Simulation summary

## rutile TiO2, molybdenum replacing titanium, charge -1, spin 3/2, about D2h symmetry, nucleus: Ti with 6 O at 1.92 to 2.00 Å, 3.56 Å from the atom with the most spin, mean of 4 alike
DD-PBE0 on HSE06 geometries results
net spin on the atom (in its Voronoi cell): 0.049 electrons

## α-quartz SiO2 (space group P3_221, No. 154), hafnium replacing silicon neighboring magnesium replacing silicon, charge -1, spin 1/2, about C1 symmetry, nucleus: Si with 4 O at 1.58 to 1.64 Å, 3.32 Å from the atom with the most spin
r2SCAN on HSE06 geometries results
remark: HSE06, which gave the structure, may spread the hole too far
net spin on the atom (in its Voronoi cell): 0.002 electrons

## zinc-blende InP (space group F-43m, No. 216), nitrogen replacing phosphorus neighboring an indium vacancy defect, charge -2, spin 1/2, about Cs symmetry, nucleus: In with 4 P at 2.53 to 2.60 Å, 6.37 Å from the atom with the most spin, mean of 2 alike
DD-PBE0 on HSE06 geometries results
net spin on the atom (in its Voronoi cell): 0.008 electrons

## 4H-SiC, phosphorus replacing carbon neighboring titanium replacing silicon, 4H polytype, charge 0, spin 1/2, on the quasi-cubic site of C and the quasi-cubic site of Si, about Cs symmetry, nucleus: C with 3 Si at 1.83 to 1.86 Å and 1 Ti at 1.97 Å, 1.97 Å from the atom with the most spin
r2SCAN on HSE06 geometries results
remark: not fully relaxed
net spin on the atom (in its Voronoi cell): -0.010 electrons

## α-Ge, vanadium interstitial, at the measured lattice, charge +1, spin 2, about Td symmetry, nucleus: Ge with 4 Ge at 2.44 to 2.45 Å, 6.19 Å from the atom with the most spin, mean of 12 alike
DD-PBE0 on HSE06 geometries results
remark: a mean over unlike nuclei or directions
net spin on the atom (in its Voronoi cell): 0.005 electrons

## m-HfO2, calcium replacing hafnium, charge -1, spin 1/2, about C1 symmetry, nucleus: Hf with 7 O at 2.04 to 2.22 Å, 2.2 Å from the atom with the most spin
DD-PBE0 on HSE06 geometries results
remark: this charge is never the stable one
net spin on the atom (in its Voronoi cell): -0.011 electrons

## wurtzite GaN, iron replacing gallium neighboring germanium replacing gallium, charge +1, spin 5/2, about Cs symmetry, nucleus: Ga with 4 N at 1.94 to 1.95 Å, 3.18 Å from the atom with the most spin, mean of 2 alike
PBEsol on HSE06 geometries results
net spin on the atom (in its Voronoi cell): 0.014 electrons

## cubic Y2O3 (space group Ia-3, No. 206), calcium replacing yttrium neighboring hafnium replacing yttrium, charge +1, spin 1/2, on the Y site with 6 O at a mean 2.28 Å and the Y site with 6 O at a mean 2.28 Å, about C1 symmetry, nucleus: Hf with 6 O at 2.06 to 2.21 Å, part of the defect, 5.6 Å from the atom with the most spin
DD-PBE0 on HSE06 geometries results
net spin on the atom (in its Voronoi cell): 0.000 electrons

## HfZrO4 (space group Pc), W on Hf's site next to a vacancy of Zr, polar orthorhombic phase, Hf and Zr in alternate (001) planes, charge -1, spin 1/2, about C1 symmetry, nucleus: Hf with 7 O at 2.01 to 2.29 Å, 4.18 Å from the atom with the most spin
PBEsol on HSE06 geometries results
remark: this charge is never the stable one
net spin on the atom (in its Voronoi cell): 0.008 electrons

## diamond cubic Si, substitutional gold neighboring substitutional germanium, charge 0, spin 3/2, about C3v symmetry, nucleus: Si with 3 Si at 2.34 Å and 1 Au at 2.42 Å, 2.42 Å from the atom with the most spin, mean of 3 alike
PBEsol on HSE06 geometries results
remark: the ground state is unsure
net spin on the atom (in its Voronoi cell): 0.248 electrons

## HfSiO4 (space group I4_1/amd, No. 141), titanium replacing hafnium neighboring an oxygen vacancy defect, charge +1, spin 1/2, about Cs symmetry, nucleus: Si with 4 O at 1.62 to 1.63 Å, 3.46 Å from the atom with the most spin
PBEsol on HSE06 geometries results
net spin on the atom (in its Voronoi cell): 0.002 electrons

## corundum (Al2O3), yttrium replacing aluminum neighboring yttrium replacing aluminum, charge -1, spin 1/2, about C1 symmetry, nucleus: Y with 7 O at 2.09 to 3.02 Å, part of the defect, 3.25 Å from the atom with the most spin
DD-PBE0 on HSE06 geometries results
net spin on the atom (in its Voronoi cell): 0.257 electrons

## cubic GaAs, nitrogen replacing arsenic neighboring silicon replacing gallium, charge 0, spin 1/2, about Cs symmetry, nucleus: Ga with 4 As at 2.45 to 2.48 Å, 6.7 Å from the atom with the most spin, mean of 2 alike
PBEsol on HSE06 geometries results
remark: this charge is never the stable one; probably depends on the cell's size
net spin on the atom (in its Voronoi cell): 0.012 electrons

## zinc-blende GaP, cadmium replacing gallium neighboring magnesium replacing gallium, charge -1, spin 1/2, about Cs symmetry, nucleus: P with 3 Ga at 2.33 to 2.35 Å and 1 Mg at 2.48 Å, 3.89 Å from the atom with the most spin
DD-PBE0 on HSE06 geometries results
net spin on the atom (in its Voronoi cell): 0.074 electrons

## hexagonal La2O3 (space group P-3m1, No. 164), germanium replacing lanthanum, charge 0, spin 1/2, about C3v symmetry, nucleus: La with 7 O at 2.34 to 2.78 Å, 6.65 Å from the atom with the most spin
r2SCAN on HSE06 geometries results
remark: this charge is never the stable one
net spin on the atom (in its Voronoi cell): 0.001 electrons

## C (space group Fd-3m), Se on C's site, charge +1, spin 1/2, about Cs symmetry, nucleus: C with 4 C at 1.54 to 1.57 Å, 2.93 Å from the atom with the most spin
r2SCAN on HSE06 geometries results
net spin on the atom (in its Voronoi cell): 0.013 electrons